Calculated properties

Crystal  System  Method  Remark  Result
clean Co(0001)  reaction Ru(tmm)(CO)3 → C7H5O3Ru* + H* (by C-H scission; Ru(tmm)(CO)3 = tricarbonyl(trimethylenemethane)ruthenium) at a full inhibitor layer of butanethiol (bound by BuSH → C4H9S* + ½ H2; 6.1 per nm²), 1.47 nm² supercell, gas pressure 10 Pa  transition-state theory on optB88-vdW//r²SCAN+rVV10  not checked against measurements; from a constrained structure, not a true saddle; the inhibitors move aside, over an unknown barrier; the top may be a constrained point on the way into the layer; with estimated vibrations  Arrhenius activation energy of the reaction from the adsorbed state (250 °C) 6.73 eV; log10 of the rate constant of the reaction from the adsorbed state in s⁻¹ (250 °C) -52.4; log10 of the reaction probability per collision (250 °C) -67.4
bare Cu(111)  reaction CH3S* + H2 → MeSH + H* at a full inhibitor layer of methanethiol (bound by MeSH → CH3S* + ½ H2; 6.1 per nm²), 1.48 nm² cell, gas at 10 Pa  transition-state theory on optB88-vdW//r²SCAN+rVV10  r2SCAN+rVV10 missed its lab check on layers' densities and losses; a higher saddle may lie on the way  Arrhenius activation energy of the reaction from the adsorbed state (250 °C) 0.98 eV; log10 of the rate constant of the reaction from the adsorbed state in s⁻¹ (250 °C) 1.0; log10 of the reverse rate constant in s⁻¹ (250 °C) 8.9; log10 of the reaction probability per collision (250 °C) -11.9
amorphous HfO2 with 6.7×10¹⁴ OH/cm²  reaction O-H* + HfI4 → O-HfI3* + HI at a full inhibitor layer of acetylacetone (enol) (bound by Hacac + OH* → C5H7O2* + H2O; 3.3 per nm²), less one molecule per cell,, 1.19 nm² supercell, gas pressure 10 Pa  transition-state theory on r²SCAN+rVV10  not checked against measurements; an unconfirmed saddle; one patch of a glass that a learned potential made; with estimated vibrations  Arrhenius activation energy of the reaction from the adsorbed state (250 °C) 1.23 eV; log10 of the prefactor of the reaction from the adsorbed state in s⁻¹ (250 °C) 13.1; log10 of the rate constant of the reaction from the adsorbed state in s⁻¹ (250 °C) 1.2; log10 of the reverse rate constant in s⁻¹ (250 °C) -1.4; log10 of the reaction probability per collision (250 °C) -3.8
amorphous SiO2 with 4.1×10¹⁴ OH/cm²  reaction Mo(CO)6 → Mo(CO)5* + CO at a full inhibitor layer of acetic acid (bound by AcOH + OH* → C2H3O2* + H2O; 3.4 per nm²), less one molecule per cell,, 1.45 nm² supercell, gas pressure 10 Pa  transition-state theory on rev-vdW-DF2//r²SCAN+rVV10  not checked against measurements; one patch of a glass that a learned potential made; the slab has a lower form; with estimated vibrations  Arrhenius activation energy of the reaction from the adsorbed state (250 °C) 1.41 eV; log10 of the rate constant of the reaction from the adsorbed state in s⁻¹ (250 °C) -0.4; log10 of the reverse rate constant in s⁻¹ (250 °C) 9.9; Arrhenius activation energy of desorption of the gaseous product (250 °C) 0.07 eV; log10 of the rate constant of desorption of the gaseous product in s⁻¹ (250 °C) 12.8; log10 of the reaction probability per collision (250 °C) -13.1
clean Ru(0001)  reaction SiMe2(nOct)(NMe2) → C12H28NSi* + H* (by C-H scission; SiMe2(nOct)(NMe2) = (dimethylamino)dimethyl(octyl)silane), 1.57 nm² supercell, gas pressure 10 Pa  transition-state theory on rev-vdW-DF2//r²SCAN+rVV10  this method missed its lab check on sticking probabilities; crowded by its periodic images  Arrhenius activation energy of the reaction from the adsorbed state (250 °C) 0.21 eV; log10 of the rate constant of the reaction from the adsorbed state in s⁻¹ (250 °C) 10.2; log10 of the reverse rate constant in s⁻¹ (250 °C) 5.4; log10 of the reaction probability per collision (250 °C) 0.0
Cl-passivated Si(100)-2×1 with each dimer atom bonded to one Cl  reaction Cl* + PH2(tBu) → PH(tBu)* + HCl (PH2(tBu) = (tert-butyl)phosphine), 1.18 nm² supercell, gas pressure 10 Pa  transition-state theory on r²SCAN+rVV10  this method missed its lab check on sticking probabilities; a higher saddle may lie on the way; the saddle may be that of another motion  Arrhenius activation energy of the reaction from the adsorbed state (250 °C) 1.05 eV; log10 of the prefactor of the reaction from the adsorbed state in s⁻¹ (250 °C) 10.4; log10 of the rate constant of the reaction from the adsorbed state in s⁻¹ (250 °C) 0.3; log10 of the reverse rate constant in s⁻¹ (250 °C) 6.4; log10 of the reaction probability per collision (250 °C) -13.9
W(110) + (2×1)-O(3-fold hollow) at θ = 1/2  reaction Hf(NMe2)4 → C8H23HfN4* + H* (by C-H scission, on the surface's metal atoms; Hf(NMe2)4 = tetrakis(dimethylamido)hafnium), 1.13 nm² supercell, gas pressure 10 Pa  transition-state theory on rev-vdW-DF2//r²SCAN+rVV10  this method missed its lab check on sticking probabilities; the adsorbed molecule has a nearly broken bond; with estimated vibrations  Arrhenius activation energy of the reaction from the adsorbed state (250 °C) 0.55 eV; log10 of the rate constant of the reaction from the adsorbed state in s⁻¹ (250 °C) 7.8
bare TiN(100)  reaction [C4H10O3Si]H* + MoO2Cl2 → [C4H10O3Si]MoOCl2(OH)* at a full inhibitor layer of butyltrihydroxysilane (bound by Si(nBu)(OH)3 → SiC4H11O3* + ½ H2; 5.6 per nm²), 1.78 nm² cell, gas at 10 Pa  transition-state theory on optB88-vdW//r²SCAN+rVV10  not checked against measurements; a higher saddle may lie on the way; with estimated vibrations  Arrhenius activation energy of the reaction from the adsorbed state (400 °C) 2.49 eV; log10 of the rate constant of the reaction from the adsorbed state in s⁻¹ (400 °C) -8.1; log10 of the reverse rate constant in s⁻¹ (400 °C) 12.5; log10 of the forward rate per site in s⁻¹, ignoring the reverse reaction (400 °C) -18.0
a-WO3 surface (4.1 OH nm⁻²) representing the native oxide of tungsten  reaction MoO2(acac)2 → MoO2(acac)* + acac* (MoO2(acac)2 = bis(acetylacetonato)dioxomolybdenum), 1.46 nm² supercell, gas pressure 10 Pa  transition-state theory on ωB97M-V//r²SCAN+rVV10  r2SCAN+rVV10 missed its lab check on sticking probabilities; from a constrained structure, not a true saddle; one patch of a glass that a learned potential made; with estimated vibrations  Arrhenius activation energy of the reaction from the adsorbed state (250 °C) 1.76 eV; log10 of the rate constant of the reaction from the adsorbed state in s⁻¹ (250 °C) -5.9; log10 of the reverse rate constant in s⁻¹ (250 °C) -8.4; log10 of the reaction probability per collision (250 °C) -12.9
hydrogen-passivated Si0.5Ge0.5(100)-(2×1) surface with a single H on every dimer atom  reaction Si2H6 → SiH2(SiH3)* + H* (opening one of the surface's Si-Ge bonds), 1.22 nm² supercell, gas pressure 10 Pa  transition-state theory on optB88-vdW//r²SCAN+rVV10  r2SCAN+rVV10 missed its lab check on sticking probabilities; one random arrangement of the alloy; with estimated vibrations  Arrhenius activation energy of the reaction from the adsorbed state (250 °C) 1.86 eV; log10 of the rate constant of the reaction from the adsorbed state in s⁻¹ (250 °C) -5.1; log10 of the reverse rate constant in s⁻¹ (250 °C) -5.5; log10 of the reaction probability per collision (250 °C) -17.3
clean Mo(110)  reaction IMe → C5H7N2* + H* (by C-H scission; IMe = 1,3-dimethylimidazol-2-ylidene), 1.12 nm² supercell, gas pressure 10 Pa  transition-state theory on optB88-vdW//r²SCAN+rVV10  r2SCAN+rVV10 missed its lab check on sticking probabilities  Arrhenius activation energy of the reaction from the adsorbed state (250 °C) 0.84 eV; log10 of the rate constant of the reaction from the adsorbed state in s⁻¹ (250 °C) 4.6; log10 of the reverse rate constant in s⁻¹ (250 °C) 1.5; log10 of the reaction probability per collision (250 °C) 0.0
amorphous InGaZnO4 with 6.9×10¹⁴ OH/cm²  reaction Mo(CO)6 → Mo(CO)5* + CO, 1.16 nm² supercell, gas pressure 10 Pa  transition-state theory on optB88-vdW//r²SCAN+rVV10  r2SCAN+rVV10 missed its lab check on sticking probabilities; one patch of a glass that a learned potential made; the slab has a lower form  Arrhenius activation energy of the reaction from the adsorbed state (250 °C) 1.12 eV; log10 of the rate constant of the reaction from the adsorbed state in s⁻¹ (250 °C) 2.1; log10 of the reverse rate constant in s⁻¹ (250 °C) 7.7; log10 of the reaction probability per collision (250 °C) -7.2
a-Si3N4 with 4.3 NH2/nm² and 4.3 NH/nm²  reaction Mo(CO)6 → Mo(CO)5* + CO at a full inhibitor layer of butylamine (bound by BuNH2 → C4H11N*; 1.7 per nm²), less one molecule per cell,, 1.16 nm² supercell, gas pressure 10 Pa  transition-state theory on optB88-vdW//r²SCAN+rVV10  not checked against measurements; its edge-sharing tetrahedra may be unusually reactive; one patch of a glass that a learned potential made; the slab has a lower form; with estimated vibrations  Arrhenius activation energy of the reaction from the adsorbed state (250 °C) 1.13 eV; log10 of the rate constant of the reaction from the adsorbed state in s⁻¹ (250 °C) 1.3; log10 of the reverse rate constant in s⁻¹ (250 °C) 8.1; log10 of the reaction probability per collision (250 °C) -8.8
amorphous Ta2O5 with 4.7 OH per nm²  reaction O-H* + Ru(EtCp)2 → O-Ru(EtCp)* + EtCpH (Ru(EtCp)2 = bis(ethylcyclopentadienyl)ruthenium) at a full inhibitor layer of butanethiol (bound by BuSH + OH* → C4H9S* + H2O; 3.1 per nm²), 1.27 nm² cell, gas at 10 Pa  transition-state theory on optB88-vdW//r²SCAN+rVV10  not checked against measurements; from a constrained structure, not a true saddle; one patch of a glass that a learned potential made; the slab has a lower form; with estimated vibrations  Arrhenius activation energy of the reaction from the adsorbed state (250 °C) 1.41 eV; log10 of the rate constant of the reaction from the adsorbed state in s⁻¹ (250 °C) -1.5; log10 of the reverse rate constant in s⁻¹ (250 °C) 12.5; log10 of the reaction probability per collision (250 °C) -10.6
amorphous Al2O3 with 7.2×10¹⁴ OH/cm²  reaction [C2H3O2]* + Mo(PhEt)2 → [C2H3O2]Mo(PhEt)* + PhEt (Mo(PhEt)2 = bis(ethylbenzene)molybdenum) at a full inhibitor layer of acetic acid (bound by AcOH + OH* → C2H3O2* + H2O; 5.4 per nm²), less one molecule per cell,, 1.11 nm² supercell, gas pressure 10 Pa  transition-state theory on optB88-vdW//r²SCAN+rVV10  not checked against measurements; a higher saddle may lie on the way; an unconfirmed saddle; one patch of a glass that a learned potential made; the reference layer relaxed to a lower form; the slab has a lower form; with estimated vibrations  Arrhenius activation energy of the reaction from the adsorbed state (250 °C) 1.43 eV; log10 of the rate constant of the reaction from the adsorbed state in s⁻¹ (250 °C) -0.6; log10 of the reaction probability per collision (250 °C) -11.4
Cu2O(100) with 5.6×10¹⁴ cm⁻² bridging OH (copper native oxide model)  reaction Mo(C6H6)2 → Mo(C6H6)* + C6H6, 1.43 nm² supercell, gas pressure 10 Pa  transition-state theory on HSE06-D3(BJ)//r²SCAN+rVV10  r2SCAN+rVV10 missed its lab check on sticking probabilities; a higher saddle may lie on the way; a lower path may exist; an unconfirmed saddle; its electronic state is in doubt; with estimated vibrations  Arrhenius activation energy of the reaction from the adsorbed state (250 °C) 1.78 eV; log10 of the rate constant of the reaction from the adsorbed state in s⁻¹ (250 °C) -3.6
a-MoO3 with 4.1 OH/nm² (Mo native oxide model)  reaction MoCp2H2 → MoH(C5H5)2* + H* (MoCp2H2 = bis(cyclopentadienyl)dihydridomolybdenum), 1.46 nm² supercell, gas pressure 10 Pa  transition-state theory on r²SCAN+rVV10  this method missed its lab check on sticking probabilities; one patch of a glass that a learned potential made; the path was followed in a higher electronic state; with estimated vibrations  Arrhenius activation energy of the reaction from the adsorbed state (250 °C) 1.30 eV; log10 of the prefactor of the reaction from the adsorbed state in s⁻¹ (250 °C) 13.8; log10 of the rate constant of the reaction from the adsorbed state in s⁻¹ (250 °C) 1.3; log10 of the reverse rate constant in s⁻¹ (250 °C) 11.8; log10 of the forward rate per site in s⁻¹, ignoring the reverse reaction (250 °C) 1.3